Simulation summary

Y8GaGe3Te4 [R-3m], neutral yttrium vacancy (next to 3 Ge and 3 Te), 32-atom supercell by HISS → average DOS within approximately ±0.4 eV of the Fermi level 0.395 states/eV per atom
Ti4NbVSi4 [P4/m] by mBEEF → average DOS within approximately ±0.4 eV of the Fermi level 0.540 states/eV per atom, alloy formation enthalpy from the P4/mbm parent compounds Ti2NbSi2 and Ti2VSi2 8.348 meV/atom